DFT results

With r2SCAN + spin-orbit coupling, we obtain for FePd5Ag2 (space group I4/mmm) an orbital moment of Fe for c-axis magnetisation of 0.055 μB and an orbital magnetic moment of iron with spins along the a axis of 0.064 μB.
Calculations on MnNi6Al (space group P4/mmm) with r2SCAN + spin-orbit coupling yield a magnetic anisotropy constant K of 0.080 MJ/m³, a MAE of 0.0063 meV per magnetic atom, an anisotropy field of 0.24 T, a hardness parameter κ of 0.37 and a theoretical (BH)_max of 116 kJ/m³.
Calculations on the W-Cr-Ir compound WCrIr6 (space group P4/mmm) with r2SCAN + spin-orbit coupling yield a magnetic anisotropy constant K of -1.59 MJ/m³ and a MAE of -1.1 meV per magnetic atom.
With r2SCAN + spin-orbit coupling, we obtain for Co6GeSi (space group P4/mmm) an orbital moment of Si for c-axis magnetisation of -0.004 μB and an orbital magnetic moment of silicon with spins along the a axis of -0.003 μB.
Calculations on BaIrZnAl2 (space group P4/mmm) with r²SCAN yield an absolute value of the nuclear quadrupole coupling constant of iridium of 52.3 MHz and a highest Ir NQR frequency of 26.1 MHz.
With HSE06 + spin-orbit coupling, we obtain for Ba5In4Te4S7 (space group Imm2) a S_undoped(900 K) of -672 μV/K.
Calculations on Ag2B2SeS3 (space group C2) with r²SCAN yield a root-mean-square displacement of selenium atoms along a at 298 K of 0.129 angstrom, a u_rms(Se) along b at 298 K of 0.087 angstrom, a Se c-axis RMS displacement at 298 K of 0.090 angstrom, a root-mean-square displacement of sulfur atoms along a at 298 K of 0.091 angstrom, a u_rms(S) along b at 298 K of 0.085 angstrom and a S c-axis RMS displacement at 298 K of 0.087 angstrom.
With r2SCAN+U+rVV10 shifted to the HSE06 gap, we obtain for Tl2NiI2Cl2 (space group Fmmm) a calculated absorption onset energy minus bandgap of 0.42 eV, an optical absorption coefficient for vertical transitions at a wavelength of 589 nm of 1.1 per μm and a theoretical maximum power conversion efficiency of a 0.5 μm thick solar cell from direct absorption of 17.3 %.
Calculations on interstitial Ge in Ga2GeTe (space group I-42d) with HSE yield a charge-state transition level (+2/0) referenced to the VBM of 0.60 eV, a charge-state transition level (+2/0) under the CBM of 0.53 eV, a charge-state transition level (0/-2) referenced to the VBM of 0.93 eV and a charge-state transition level (0/-2) under the CBM of 0.20 eV.
With r2SCAN with HSE06 band edges, we obtain for Zr on the La site (Zr_La) in monoclinic lanthanum orthotantalate (remark: further charges may be stable) a charge-state transition level (+1/0) under the CBM of 0.43 eV.
Calculations on francium manganese fluoride (FrMn2F6) (space group Imma) with HSE yield a calculated Eg of 1.1 eV.
Calculations on the Yb-Os-Al compound YbOs2Al10 (space group Cmcm) with r²SCAN yield a zz component of the Os electric-field-gradient tensor in its principal axis system of 7.10 ×10²¹ V/m², an osmium electric field gradient (EFG) asymmetry parameter of 0.27, an absolute value of the nuclear quadrupole coupling constant of osmium of 148 MHz and a highest Os NQR frequency of 74.8 MHz.
Calculations on LiSr8 (space group I4/mmm) with r²SCAN yield a total magnetic moment per atom of 0.0 Bohr magnetons per atom.
With r2SCAN+U+rVV10, we obtain for Co(O2)F2 (space group P2/c) a magnetic moment at the Co site of 2.65 μB and a magnetic moment at the F site of 0.09 μB.
Calculations on the Mössbauer signal from 197Au nuclei in hafnium cobalt gold phosphide (Hf4CoAuP2) (space group Pm) with r²SCAN yield a QS(Au) of 3.39 mm/s, a zz component of the Au electric-field-gradient tensor in its principal axis system of 28.2 ×10²¹ V/m² and a gold electric field gradient (EFG) asymmetry parameter of 0.93.
With HSE06 + spin-orbit coupling, we obtain for free holes in calcium nickel fluoride (CaNiF6) (space group R-3) (remark: The holes are so heavy that they may hop rather than move in bands, which the calculation assumes) a thermoelectric power at 900 K and a carrier density of 1e+18 cm⁻³ of 913 μV/K, a thermoelectric power at 900 K and a carrier density of 1e+19 cm⁻³ of 714 μV/K, a thermoelectric power at 900 K and a carrier density of 1e+20 cm⁻³ of 516 μV/K and a thermoelectric power at 900 K and a carrier density of 1e+21 cm⁻³ of 317 μV/K.
With r²SCAN, we obtain for K3IrF6 (space group P21/c) a zz component of the Ir electric-field-gradient tensor in its principal axis system of 1.58 ×10²¹ V/m², an iridium electric field gradient (EFG) asymmetry parameter of 0.63, an absolute value of the nuclear quadrupole coupling constant of iridium of 31.1 MHz and a highest Ir NQR frequency of 16.6 MHz.
With r²SCAN, we obtain for ZnS2O7 (zinc pyrosulfate) (space group P-1) (at 300 K) a four-phonon scattering as a percentage of all scattering of heat-carrying phonons of 9 and a percentage of κ_lat carried by phonon coherences of 15.
Calculations on a Ni vacancy (V_Ni) in titanium nickel gallium antimonide (Ti2Ni2GaSb) (space group I-42d) with HSE yield a charge-state transition level (+2/+1) referenced to the VBM of 0.05 eV, a charge-state transition level (+2/+1) under the CBM of 0.66 eV, a charge-state transition level (+1/0) referenced to the VBM of 0.18 eV and a charge-state transition level (+1/0) under the CBM of 0.53 eV.
With HSE, we obtain for MnRhTeO6 (space group P-31c) a calculated Eg of 0.3 eV.
With r2SCAN+U, we obtain for Cs2UMo3O12 (space group P2/c) a net spin moment with SOC of 1.99 μB per formula unit.
Calculations on the 193Ir Mössbauer spectrum of Y7Ir2Te2 (space group Imm2) with r²SCAN yield a QS(Ir) of 4.39 mm/s, a zz component of the Ir electric-field-gradient tensor in its principal axis system of 27.6 ×10²¹ V/m² and an iridium electric field gradient (EFG) asymmetry parameter of 0.45.
Calculations on KAgInBr6 (space group P312) with HSE yield a maximum magnitude of the atomic-sphere moment μ(Ag) of 0.31 μB and a maximum magnitude of the atomic-sphere moment μ(Br) of 0.19 μB.
Calculations on F on the O site (F_O) in C17H15N3O4S (space group P-1) (site 2i at 0.48 0.56 0.74) with r2SCAN+rVV10 with HSE06 band edges yield a charge-state transition level (+1/0) referenced to the VBM of 0.50 eV and a charge-state transition level (0/-1) under the CBM of 0.42 eV.